the reaction CH3C(C)CHC(C)CH3* → CH3C(C)CH* + CH3CC* on Ru(0001); rev-vdW-DF2; TS bond distance of the cleaving C–C bond 2.09 Å; imaginary frequency of the transition state (magnitude, rigid slab) 371 cm-1; net charge on the adsorbate at the saddle point (Bader partitioning) -1.14 e; zero-point energy contribution to the forward activation barrier -0.10 eV